DFT results

Within DFT-LDA, AlCoPtTa in P4mm is found to have a volume of 13.4 Å³/atom.
Within MACE-MPA-0 (machine-learned potential), Al2NiMo in Fm-3m (ε_biax = +1% in the (001) plane) is found to have a lowest optical phonon at the zone centre (negative if imaginary) of 147.5 cm⁻¹.
Sn3Pb3Se2Te4 in C2/m (ε_biax = +1.5% in the (010) plane) was studied in HSE06 hybrid DFT, where its calculated band gap equals 0.47 eV.
Al5Cu3 in P2/m was studied in HSE12s+SOC, where its calculated band gap equals 0.00 eV.
AlNiCrTi in F-43m was studied in r2SCAN meta-GGA (remark: doubtful: the gap is so narrow that the bands may be crossed or inverted), where its calculated band gap equals 0.08 eV.
Within r2SCAN meta-GGA, Cd4Se3O in P-43m is found to have a formation energy of -0.79 eV/atom.
Within r2SCAN meta-GGA, PbSc in Cmcm is found to have a volume of 25.2 Å³/atom.
ordered Ta0.5Nb0.5Co5 in C2/m was studied in SCAN+rVV10, where its magnetic moment equals 1.10 μB/atom.
InLuO3 in Imma was studied in LAK (remark: doubtful: it includes the strain energy of another functional's geometry), where its formation energy equals -2.79 eV/atom.
Al3BP3Sb in P3m1 (pressure: 6 GPa) was studied in TM, where its volume equals 18.5 Å³/atom.
ordered LaAl0.5Ga0.5O3 in R-3 was studied in HSE06 hybrid DFT, where its volume equals 11.3 Å³/atom.
NbTiLa2Ge2 in P-4m2 was studied in HISS, where its volume equals 24.0 Å³/atom.
Within SevenNet-l3i5+D3(BJ) (machine-learned potential), antimony(III) bromide in P-1 (pressure: 4 GPa) (remark: without LO-TO splitting) is found to have a highest zone-center phonon of 194 cm-1.
Within PET-OMAD-S (machine-learned potential), Sc3S in Cmcm is found to have a volume of 19.1 Å³/atom.
Freon 12 in Fdd2 (pressure: 1.5 GPa) was studied in DD-r2SCANH, where its calculated smallest direct gap equals 9.925 eV.
PbAg2I4 in C2/m was studied in DFT (PBEsol), where its bulk modulus equals 14 GPa.